Computed values

With r2SCAN, we obtain for NbMnIrAl (space group #216) a ΔH_f of -0.55 eV atom⁻¹.

With r2SCAN, we obtain for WIrNi4 (space group F-43m) (-1% biaxial strain in the (001) plane) a DOS within ~0.2 eV of E_F of 1.011 states/eV per atom, a strain energy per atom of 3.893 meV per atom and an average in-plane stress (tensile positive) of -5.257 GPa.

With PBEsol, we obtain for coesite (SiO2) (space group C2/c) a hole conductivity effective mass (directional harmonic mean) of 3.560 m_e and a median of the optical transition energies of 12.82 eV.

Calculations on Ba2GdSbO6 (space group #123) (P4/mmm site ordering, fraction of unlike pairs = 67%) with DD-r²SCANH yield a total magnetic moment per atom of 0.70 Bohr magnetons per atom.